Ba₅Hf₂W₂O₁₅ [P3̄m1, trigonal] by DFT-r2SCAN => volumetric mass density 7.96 g cm⁻³, formation energy ΔEcp relative to the most competing phases -10 meV/atom, cohesion energy 6.63 eV/atom
Li2MgHf6Zr3N12 [P-3m1] by DFT-r2SCAN => volumetric mass density 9.53 g cm⁻³, formation energy ΔEcp relative to the most competing phases 17 meV/atom, cohesion energy 6.71 eV/atom, DOS at the Fermi level 0.13 per eV per atom
Be2PH [I-42d] by DFT-r2SCAN => volumetric mass density 2.01 g cm⁻³, formation energy ΔEcp relative to the most competing phases 322 meV/atom, cohesion energy 3.25 eV/atom, DOS at the Fermi level 0.04 per eV per atom
LaCuW₂O₈ [P1̄, triclinic] by DFT-r2SCAN => volumetric mass density 7.10 g cm⁻³, formation energy ΔEcp relative to the most competing phases 13 meV/atom, cohesion energy 6.34 eV/atom
Cr₂ZrVO₆ [P3̄1c, trigonal] by DFT-r2SCAN => volumetric mass density 5.40 g cm⁻³, formation energy ΔEcp relative to the most competing phases 63 meV/atom, cohesion energy 6.18 eV/atom
Pt2VO6 [P2/m] by r2SCAN+U => volumetric mass density 9.03 g cm⁻³, formation energy ΔEcp relative to the most competing phases 29 meV/atom
CoZnInGa [P4₂nm, tetragonal] by DFT-r2SCAN => volumetric mass density 7.55 g cm⁻³, formation energy ΔEcp relative to the most competing phases 52 meV/atom, cohesion energy 2.92 eV/atom, DOS at the Fermi level 0.14 per eV per atom
LuAuO₂ [R3̄m, rhombohedral] by DFT-r2SCAN => volumetric mass density 10.74 g cm⁻³, formation energy ΔEcp relative to the most competing phases 58 meV/atom, cohesion energy 5.78 eV/atom
Rb₈Ge₄Sb₄O₃S₁₃I₄ [P1, triclinic] by r2SCAN+rVV10 => volumetric mass density 3.74 g cm⁻³, formation energy ΔEcp relative to the most competing phases 57 meV/atom, cohesion energy 3.51 eV/atom
NbAl5 [P-62c] by DFT-r2SCAN => volumetric mass density 3.94 g cm⁻³, formation energy ΔEcp relative to the most competing phases 93 meV/atom, cohesion energy 4.29 eV/atom, DOS at the Fermi level 0.67 per eV per atom
FeF2 [Pa-3] by DFT-r2SCAN => volumetric mass density 4.67 g cm⁻³, formation energy ΔEcp relative to the most competing phases 33 meV/atom, cohesion energy 4.48 eV/atom [measured: FeF2 (P42/mnm): cohesive energy = 4.29 eV per atom (heats of formation); FeF2 (rutile, P42/mnm): density = 4.28 g/cm³]
Sr5AuBi3 [P63/mcm] by r2SCAN+rVV10 => volumetric mass density 6.74 g cm⁻³, formation energy ΔEcp relative to the most competing phases -39 meV/atom, cohesion energy 3.43 eV/atom, DOS at the Fermi level 0.04 per eV per atom
TlCuHfTe₃ [P2₁/m, monoclinic] by r2SCAN+rVV10 => volumetric mass density 8.00 g cm⁻³, cohesion energy 4.07 eV/atom
SiS₂F₁₂ [P3̄, trigonal] by r2SCAN+rVV10 => volumetric mass density 2.62 g cm⁻³, formation energy ΔEcp relative to the most competing phases 21 meV/atom, cohesion energy 3.77 eV/atom
CsAl₃Si [Pnma, orthorhombic] by DFT-r2SCAN => volumetric mass density 2.73 g cm⁻³, cohesion energy 3.20 eV/atom, DOS at the Fermi level 0.019 per eV per atom
FeCo₄Al₃ [P4/mmm, tetragonal] by DFT-r2SCAN => volumetric mass density 6.79 g cm⁻³, formation energy ΔEcp relative to the most competing phases 21 meV/atom, cohesion energy 4.74 eV/atom, DOS at the Fermi level 0.23 per eV per atom
K₈Ba₄Y₄Se₁₁SI₃Br [Pm, monoclinic] by DFT-r2SCAN => volumetric mass density 3.96 g cm⁻³, cohesion energy 4.11 eV/atom
BaZrPo₃ [Pnma, orthorhombic] by r2SCAN+rVV10 => volumetric mass density 7.92 g cm⁻³, formation energy ΔEcp relative to the most competing phases 30 meV/atom, cohesion energy 4.27 eV/atom
Ba₂Ti₂GeO₈ [Cmm2, orthorhombic] by DFT-r2SCAN => volumetric mass density 4.50 g cm⁻³, formation energy ΔEcp relative to the most competing phases 52 meV/atom, cohesion energy 6.08 eV/atom
InZrSe₃ [P3̄m1, trigonal] by r2SCAN+rVV10 => volumetric mass density 5.45 g cm⁻³, formation energy ΔEcp relative to the most competing phases 18 meV/atom, cohesion energy 4.53 eV/atom
RbK₄Ba [P3̄m1, trigonal] by DFT-r2SCAN => volumetric mass density 1.35 g cm⁻³, formation energy ΔEcp relative to the most competing phases 30 meV/atom, cohesion energy 1.00 eV/atom, DOS at the Fermi level 0.72 per eV per atom
LuS2 [C2/m] by vdW-DF3-opt2 => volumetric mass density 5.77 g cm⁻³, formation energy ΔEcp relative to the most competing phases 65 meV/atom
CeFe₄Sb₁₂ [Im3̄, cubic] by DFT-r2SCAN => volumetric mass density 7.94 g cm⁻³, formation energy ΔEcp relative to the most competing phases 47 meV/atom, cohesion energy 3.25 eV/atom, DOS at the Fermi level 0.22 per eV per atom
Ag3InO6 [R-3m] by DFT-r2SCAN => volumetric mass density 5.77 g cm⁻³, cohesion energy 3.19 eV/atom
Cs₃TaSb₈ [C2, monoclinic] by DFT-r2SCAN => volumetric mass density 4.48 g cm⁻³, formation energy ΔEcp relative to the most competing phases 46 meV/atom, cohesion energy 2.87 eV/atom
ordered Cs₁.₅Na₀.₅ReN₃ [Cc, monoclinic] by DFT-r2SCAN => volumetric mass density 5.32 g cm⁻³, formation energy ΔEcp relative to the most competing phases 40 meV/atom, cohesion energy 4.34 eV/atom
Rb₄NaGaP₂ [Ibam, orthorhombic] by DFT-r2SCAN => volumetric mass density 2.42 g cm⁻³, cohesion energy 2.10 eV/atom
Ge₃W₂O₁₂ [R3̄c, rhombohedral] by DFT-r2SCAN => volumetric mass density 4.84 g cm⁻³, formation energy ΔEcp relative to the most competing phases 96 meV/atom, cohesion energy 5.58 eV/atom
Lu₂AgAsTe₂ [R3̄m, rhombohedral] by r2SCAN+rVV10 => volumetric mass density 8.51 g cm⁻³, cohesion energy 4.62 eV/atom, DOS at the Fermi level 0.021 per eV per atom
TaVO₅ [P4/n, tetragonal] by r2SCAN+U+rVV10 => volumetric mass density 5.86 g cm⁻³, formation energy ΔEcp relative to the most competing phases -12 meV/atom
niggliite (PtSn) by DFT-r2SCAN => volumetric mass density 12.84 g cm⁻³, formation energy ΔEcp relative to the most competing phases -84 meV/atom, cohesion energy 5.08 eV/atom, DOS at the Fermi level 0.34 per eV per atom [measured: density = 13.18 g/cm³ (niggliite, nickeline group)]
lanthanum heptatantalate (LaTa₇O₁₉) [P6̄c2, hexagonal] by DFT-r2SCAN => volumetric mass density 8.40 g cm⁻³, formation energy ΔEcp relative to the most competing phases -14 meV/atom, cohesion energy 7.42 eV/atom